DFT results

When a neutral cobalt-on-zirconium antisite defect in Co₂Zr (#227) (24-site supercell) is calculated with PBEsol (remark: doubtful), the net spin magnetic moment per cell is 8.387 μ_B.
We ran PBE on a cadmium-on-aluminum substitution (site 2 of 3) in Al₃CrO₆ (#146) (site fraction 1/12) and found that its net spin magnetic moment per cell is 11 μ_B and its largest local spin magnetic moment μ_spin is 2.726 μ_B.
When the neutral indium vacancy in AlInPAs (#156) (36-site supercell) is calculated with HSE06+D3(BJ) (remark: doubtful), the net spin magnetic moment per cell is 1 μ_B.
When Ni substituting for Ga (site 3 of 3) in InGa5N6 (R3) (1 in 10) is calculated with RPBE, the net spin magnetic moment per cell is 3 μ_B and the largest local spin magnetic moment μ_spin is 1.706 μ_B.
When an arsenic-on-sulfur substitution (next to 2 Hf and 1 Ti) in ZrTi₂HfS₈ (#10) (doped with 6.25% arsenic) is calculated with PBE+D3(BJ) (remark: doubtful), the net spin magnetic moment per cell is 0.339 μ_B and the largest local spin magnetic moment μ_spin is 0.070 μ_B.
When an antimony-on-sulfur substitution (3-fold site) in Bi₂S₃ (#166) (doped with 4.76% antimony) is calculated with rev-vdW-DF2, the net spin magnetic moment per cell is 0.925 μ_B and the largest local spin magnetic moment μ_spin is 0.117 μ_B.
We ran PBEsol on a selenium-on-chlorine substitution in rock-salt KCl (site fraction 1/16) and found that its net spin magnetic moment per cell is 1 μ_B.
We ran r2SCAN+rVV10 on a bismuth-on-molybdenum substitution (next to 6 Se) in Mo₂W₂Se₇Te (#156) (site fraction 1/6) (remark: doubtful) and found that its net spin magnetic moment per cell is 0.375 μ_B and its largest local spin magnetic moment μ_spin is 0.184 μ_B.
When a tin-on-arsenic substitution (12-fold site) in Sr₂K₅As₃ (#69) (site fraction 1/9) is calculated with PBE, the net spin magnetic moment per cell is 1.074 μ_B and the largest local spin magnetic moment μ_spin is 0.248 μ_B.
We ran LDA on the neutral indium vacancy in In₄P₃Sb (#215) (32-site supercell) (remark: doubtful) and found that its net spin magnetic moment per cell is 0.000 μ_B and its largest local spin magnetic moment μ_spin is 0.000 μ_B.
When P substituting for S (site 3 of 5) in a sheet of HfSn2S5Se (10% P) is calculated with PBEsol (remark: doubtful), the net spin magnetic moment per cell is 0.333 μ_B and the largest local spin magnetic moment μ_spin is 0.061 μ_B.
When a tin-on-gallium substitution in a sheet of GaS (site fraction 1/18) is calculated with PBE (remark: doubtful: the moment doesn't fit the electron count, so bands are partly filled on this k-mesh), the net spin magnetic moment per cell is 0.500 μ_B and the largest local spin magnetic moment μ_spin is 0.064 μ_B.
When an iron-on-molybdenum substitution in 2H-MoS₂ (#194) (+1% biaxial strain in the (0001) plane, 1/8 doping) is calculated with PBE, the net spin magnetic moment per cell is 2.001 μ_B and the largest local spin magnetic moment μ_spin is 1.899 μ_B.
When the neutral phosphorus vacancy (site 4 of 6) in Al₁₂P₉Sb₂As (#8) (24-site supercell) is calculated with r2SCAN (remark: doubtful: the moment doesn't fit the electron count, so bands are partly filled on this k-mesh), the net spin magnetic moment per cell is 0.891 μ_B and the largest local spin magnetic moment μ_spin is 0.113 μ_B.
We ran LDA on a hafnium-on-tantalum substitution in M'-type TaYO₄ (site fraction 1/4) and found that its net spin magnetic moment per cell is 0.934 μ_B and its largest local spin magnetic moment μ_spin is 0.176 μ_B.
We ran PBE+D3 on a neutral Zn vacancy in CdHgZnS3 (P3m1) (24-atom cell) (remark: doubtful: the moment doesn't fit the electron count, so bands are partly filled on this k-mesh) and found that its net spin magnetic moment per cell is 0.588 μ_B and its largest local spin magnetic moment μ_spin is 0.108 μ_B.
When a titanium-on-indium substitution in InScN₂ (#166) (+1.6% biaxial strain in the (0001) plane (cubic {111}), 1 in 7 substituted) is calculated with PBE0 (remark: doubtful), the net spin magnetic moment per cell is 0.500 μ_B and the largest local spin magnetic moment μ_spin is 0.277 μ_B.
We ran optB86b-vdW on the neutral potassium vacancy (7-fold site) in K₂PO₃F (#62) (28-site supercell) and found that its net spin magnetic moment per cell is 0.999 μ_B and its largest local spin magnetic moment μ_spin is 0.088 μ_B.
When an indium-on-silicon substitution in β-Si₃N₄ (site fraction 1/12) is calculated with PBEsol (remark: doubtful: the moment doesn't fit the electron count, so bands are partly filled on this k-mesh), the net spin magnetic moment per cell is 0.666 μ_B and the largest local spin magnetic moment μ_spin is 0.135 μ_B.
We ran LDA on neutral interstitial hydrogen in wurtzite BP (72-site supercell) (remark: doubtful: the moment doesn't fit the electron count, so bands are partly filled on this k-mesh) and found that its net spin magnetic moment per cell is 0.555 μ_B and its largest local spin magnetic moment μ_spin is 0.079 μ_B.
When the neutral bromine vacancy in wurtzite LiBr (36-site supercell) is calculated with PBEsol, the net spin magnetic moment per cell is 1 μ_B and the largest local spin magnetic moment μ_spin is 0.022 μ_B.
When an arsenic-on-carbon substitution in BaNCSCl (#11) (doped with 12.5% arsenic) is calculated with PBEsol, the net spin magnetic moment per cell is 1 μ_B and the largest local spin magnetic moment μ_spin is 0.354 μ_B.
When a germanium-on-aluminum substitution (site 2 of 2) in Al₂In₂PAs₃ (#160) (site fraction 1/8) is calculated with PBE+D3(BJ) (remark: doubtful), the net spin magnetic moment per cell is 0.003 μ_B and the largest local spin magnetic moment μ_spin is 0.001 μ_B.
When a neutral S vacancy (site 2 of 3) in TiSnS3Se (P3m1) (24-atom cell) is calculated with HSE06, the net spin magnetic moment per cell is 2 μ_B and the largest local spin magnetic moment μ_spin is 0.637 μ_B.